Simulation summary

## amorphous In-Ga-O with In:Ga = 3:1, In atom (bonded to 6 O at 2.10 to 2.39 Å), quenched, defect-free, sample ID 7
HSE06 on r2SCAN geometries results
remark: such values missed their lab check, which had only other elements; a learned potential made the glass
quadrupole coupling C_Q of ¹¹⁵In: -165 MHz

## amorphous In-Zn oxide (In:Zn = 2:1), In atom (bonded to 5 O; 3.92 Å from the defect) at interstitial H (charge +1; as a hydroxyl; nearest metals In at 2.6 Å, In at 2.6 Å, In at 2.9 Å, In at 3.4 Å and In at 3.5 Å)
HSE06 on r2SCAN geometries results
remark: such values missed their lab check, which had only other elements; a learned potential made the glass
quadrupole coupling C_Q of ¹¹⁵In: 265 MHz

## amorphous In-Ga-O with In:Ga = 1:5, In atom (bonded to 5 O; 3.15 Å from the defect) at interstitial H (charge -1; as a hydroxyl; nearest metals Ga at 2.4 Å, In at 2.6 Å, Ga at 2.6 Å, Ga at 2.9 Å and In at 3.2 Å)
LAK on r2SCAN geometries results
remark: such values missed their lab check, which had only other elements; a learned potential made the glass; metals trap two of the electrons, and in HSE06 such forms are almost never as stable as charge +1; includes a lasting rearrangement of the glass
quadrupole coupling C_Q of ¹¹⁵In: 312 MHz

## amorphous In-Ga-O with In:Ga = 1:2, In atom (bonded to 5 O; 2.99 Å from the defect) at interstitial H (charge -1; as a hydroxyl; nearest metals Ga at 2.5 Å, Ga at 2.6 Å, In at 2.8 Å, In at 3.0 Å and In at 3.1 Å)
r2SCAN meta-GGA results
remark: such values missed their lab check, which had only other elements; a learned potential made the glass; metals trap two of the electrons, and in HSE06 such forms are almost never as stable as charge +1; includes a lasting rearrangement of the glass
quadrupole coupling C_Q of ¹¹⁵In: 201 MHz
field-gradient asymmetry η: 0.46

## amorphous In-Ga-Zn-O (In:Ga:Zn = 4:1:1), In atom (bonded to 6 O at 2.11 to 2.27 Å), quenched, defect-free, sample ID 5
HSE06 on r2SCAN geometries results
remark: such values missed their lab check, which had only other elements; a learned potential made the glass; the sign means little, as η is near 1
quadrupole coupling C_Q of ¹¹⁵In: 140 MHz

## amorphous In-Zn-O with In:Zn = 1:2, In atom (bonded to 6 O; 2.79 Å from the defect) at interstitial H (charge -1; as a hydroxyl; nearest metals Zn at 2.5 Å, In at 2.8 Å, Zn at 2.9 Å, Zn at 3.1 Å and In at 3.1 Å)
LAK on r2SCAN geometries results
remark: such values missed their lab check, which had only other elements; a learned potential made the glass; it may ionize in a larger cell; metals trap two of the electrons, and in HSE06 such forms are almost never as stable as charge +1
quadrupole coupling C_Q of ¹¹⁵In: -186 MHz

## amorphous In-Ga-Zn oxide (In:Ga:Zn = 1:1:4), In atom (bonded to 5 O; to 6 O without the defect; 3.49 Å from the defect) at interstitial H (charge -1; as a hydroxyl; nearest metals Zn at 2.4 Å, Ga at 2.6 Å, Zn at 2.6 Å, Ga at 2.7 Å and Zn at 2.8 Å)
HSE06 on r2SCAN geometries results
remark: such values missed their lab check, which had only other elements; a learned potential made the glass; the structure isn't a minimum in HSE06; it may ionize in a larger cell; metals trap two of the electrons, and in HSE06 such forms are almost never as stable as charge +1; includes a lasting rearrangement of the glass
quadrupole coupling C_Q of ¹¹⁵In: 407 MHz

## amorphous In-Zn-O with In:Zn = 5:1, In atom (bonded to 5 O at 2.14 to 2.29 Å), quenched, defect-free, sample ID 4
HSE06 on r2SCAN geometries results
remark: such values missed their lab check, which had only other elements; a learned potential made the glass
quadrupole coupling C_Q of ¹¹⁵In: 145 MHz

## amorphous In-Ga-Zn-O (In:Ga:Zn = 2:3:1), In atom (bonded to 5 O; 3.20 Å from the defect) at interstitial H (charge -1; as a hydroxyl; nearest metals Ga at 2.5 Å, In at 2.6 Å, In at 2.7 Å, In at 3.0 Å and In at 3.2 Å)
HSE06 on r2SCAN geometries results
remark: such values missed their lab check, which had only other elements; a learned potential made the glass; it may ionize in a larger cell; metals trap two of the electrons, and in HSE06 such forms are almost never as stable as charge +1; the sign means little, as η is near 1
quadrupole coupling C_Q of ¹¹⁵In: -128 MHz

## amorphous In-Ga-Zn oxide (In:Ga:Zn = 3:1:1), In atom (bonded to 6 O; 3.44 Å from the defect) at interstitial H (charge -1; as H on metal; nearest metals In at 1.9 Å, In at 2.0 Å, Zn at 2.7 Å, Ga at 2.9 Å and In at 3.4 Å)
r2SCAN meta-GGA results
remark: such values missed their lab check, which had only other elements; a learned potential made the glass; usually not the lowest form at this charge
quadrupole coupling C_Q of ¹¹⁵In: -214 MHz
field-gradient asymmetry η: 0.36

## amorphous In-Ga-Zn-O (In:Ga:Zn = 10:1:1), In atom (bonded to 5 O; to 6 O without the defect; 2.32 Å from the defect) at an O vacancy holding two H (charge +2; as one H on metal and a hydroxyl; the missing O was bonded to 2 In and 1 Ga; nearest metals Ga at 1.8 Å, In at 2.0 Å, In at 2.3 Å, In at 3.2 Å and In at 3.5 Å)
r2SCAN meta-GGA results
remark: such values missed their lab check, which had only other elements; a learned potential made the glass
quadrupole coupling C_Q of ¹¹⁵In: -261 MHz
field-gradient asymmetry η: 0.85

## amorphous In-Ga-Zn-O (In:Ga:Zn = 3:2:1), In atom (bonded to 4 O; to 5 O without the defect; 1.98 Å from the defect) at an O vacancy (charge 0; the missing O was bonded to 3 In; nearest metals In at 1.7 Å, In at 2.0 Å, In at 2.3 Å, Ga at 3.0 Å and Ga at 3.5 Å)
HSE06 on r2SCAN geometries results
remark: such values missed their lab check, which had only other elements; a learned potential made the glass; the sign means little, as η is near 1
quadrupole coupling C_Q of ¹¹⁵In: -126 MHz

## amorphous In-Ga-Zn-O (In:Ga:Zn = 5:1:6), In atom (bonded to 4 O; to 5 O without the defect; 3.27 Å from the defect) at an O vacancy holding one H (charge +1; as H on metal; the missing O was bonded to 3 In; nearest metals In at 2.1 Å, In at 2.3 Å, In at 2.5 Å, Zn at 3.4 Å and In at 3.5 Å)
r2SCAN meta-GGA results
remark: such values missed their lab check, which had only other elements; a learned potential made the glass
quadrupole coupling C_Q of ¹¹⁵In: -385 MHz
field-gradient asymmetry η: 0.21

## amorphous In-Ga-O with In:Ga = 1:1, In atom (bonded to 6 O; to 5 O without the defect; 2.91 Å from the defect) at interstitial H (charge -1; as a hydroxyl; nearest metals Ga at 2.3 Å, Ga at 2.6 Å, In at 2.6 Å, Ga at 2.7 Å and In at 2.7 Å)
r2SCAN meta-GGA results
remark: such values missed their lab check, which had only other elements; a learned potential made the glass; metals trap two of the electrons, and in HSE06 such forms are almost never as stable as charge +1; includes a lasting rearrangement of the glass; the sign means little, as η is near 1
quadrupole coupling C_Q of ¹¹⁵In: -197 MHz
field-gradient asymmetry η: 0.92

## amorphous In-Zn oxide (In:Zn = 1:5), In atom (with a share of the trapped electrons; neighbours O at 2.13, 2.22, 2.29 and 2.34 Å; nearest metal Zn at 2.55 Å; 1.93 Å from the defect) at an O vacancy with one H 4.0 Å away (charge -1; as H on metal; the missing O was bonded to 4 Zn; the metals nearest to the vacant site are In at 1.9 Å, Zn at 2.0 Å, Zn at 2.0 Å, Zn at 2.0 Å and In at 3.2 Å)
LAK on r2SCAN geometries results
remark: such values missed their lab check, which had only other elements; a learned potential made the glass; it may ionize in a larger cell; metals trap two of the electrons, and in HSE06 such forms are almost never as stable as charge +1
quadrupole coupling C_Q of ¹¹⁵In: -391 MHz
field-gradient asymmetry η: 0.45

## amorphous In-Ga-O with In:Ga = 2:1, In atom (bonded to 5 O at 2.09 to 2.21 Å), quenched, defect-free, sample ID 3
HSE06 on r2SCAN geometries results
remark: such values missed their lab check, which had only other elements; a learned potential made the glass
quadrupole coupling C_Q of ¹¹⁵In: 219 MHz

## amorphous In-Ga-Zn oxide (In:Ga:Zn = 3:1:2), In atom (bonded to 5 O; 3.23 Å from the defect) at an O vacancy (charge 0; the missing O was bonded to 1 In and 2 Zn; nearest metals Zn at 1.7 Å, Zn at 1.8 Å, In at 1.8 Å, In at 3.2 Å and Ga at 3.5 Å)
r2SCAN meta-GGA results
remark: such values missed their lab check, which had only other elements; a learned potential made the glass
quadrupole coupling C_Q of ¹¹⁵In: -197 MHz
field-gradient asymmetry η: 0.43

## amorphous In-Ga-Zn-O (In:Ga:Zn = 2:1:1), In atom (bonded to 6 O; 3.58 Å from the defect) at an O vacancy with one H 2.3 Å away (charge -1; as H on metal; the missing O was bonded to 1 In, 1 Ga and 1 Zn; the metals nearest to the vacant site are Ga at 1.6 Å, In at 1.8 Å, Zn at 2.6 Å, Zn at 2.9 Å and Ga at 3.4 Å)
LAK on r2SCAN geometries results
remark: such values missed their lab check, which had only other elements; a learned potential made the glass; metals trap two of the electrons, and in HSE06 such forms are almost never as stable as charge +1
quadrupole coupling C_Q of ¹¹⁵In: -132 MHz

## amorphous InGaZnO4 cooled from the melt at 3 K/ps, In atom (neighbours O at 2.04, 2.14, 2.28, 2.41 and 2.58 Å; H at 1.78 Å; nearest metal In at 3.14 Å; 1.78 Å from the defect) at an O vacancy with one H 3.6 Å away (charge -1; as H on metal; the missing O was bonded to 2 In and 1 Zn; the metals nearest to the vacant site are Zn at 1.4 Å, Ga at 1.5 Å, In at 2.4 Å, Zn at 2.9 Å and Zn at 3.5 Å)
HSE06 on r2SCAN geometries results
remark: such values missed their lab check, which had only other elements; a learned potential made the glass; metals trap two of the electrons, and in HSE06 such forms are almost never as stable as charge +1
quadrupole coupling C_Q of ¹¹⁵In: -340 MHz
field-gradient asymmetry η: 0.82

## amorphous In-Ga-Zn-O (In:Ga:Zn = 1:1:2), In atom (bonded to 6 O; 3.91 Å from the defect) at interstitial H (charge -1; as H on metal; nearest metals Zn at 1.6 Å, In at 1.9 Å, Ga at 2.5 Å, Ga at 3.0 Å and Ga at 3.4 Å)
HSE06 on r2SCAN geometries results
remark: such values missed their lab check, which had only other elements; a learned potential made the glass; usually not the lowest form at this charge; includes a lasting rearrangement of the glass
quadrupole coupling C_Q of ¹¹⁵In: 136 MHz

## amorphous In-Ga-Zn oxide (In:Ga:Zn = 1:4:1), In atom (bonded to 5 O; 3.68 Å from the defect) at an O vacancy (charge +2; the missing O was bonded to 2 Ga and 1 Zn; nearest metals Ga at 1.9 Å, Zn at 2.1 Å, Ga at 2.6 Å, Ga at 3.4 Å and Ga at 3.4 Å)
r2SCAN meta-GGA results
remark: such values missed their lab check, which had only other elements; a learned potential made the glass; includes a lasting rearrangement of the glass
quadrupole coupling C_Q of ¹¹⁵In: -74 MHz
field-gradient asymmetry η: 0.49

## amorphous In-Ga-Zn oxide (In:Ga:Zn = 1:3:2), In atom (bonded to 5 O; to 6 O without the defect; 3.11 Å from the defect) at interstitial H (charge +1; as a hydroxyl; nearest metals Ga at 2.4 Å, Ga at 2.5 Å, Ga at 2.5 Å, Zn at 2.6 Å and In at 3.1 Å)
HSE06 on r2SCAN geometries results
remark: such values missed their lab check, which had only other elements; a learned potential made the glass
quadrupole coupling C_Q of ¹¹⁵In: -381 MHz

## amorphous In-Zn oxide (In:Zn = 1:1), In atom (bonded to 6 O at 2.12 to 2.23 Å), defect-free, quenched sample 6
HSE06 on r2SCAN geometries results
remark: such values missed their lab check, which had only other elements; a learned potential made the glass; the sign means little, as η is near 1
quadrupole coupling C_Q of ¹¹⁵In: -120 MHz

## amorphous In-Zn-O with In:Zn = 1:3, In atom (bonded to 5 O at 2.09 to 2.28 Å), quenched, defect-free, sample ID 5
HSE06 on r2SCAN geometries results
remark: such values missed their lab check, which had only other elements; a learned potential made the glass
quadrupole coupling C_Q of ¹¹⁵In: 177 MHz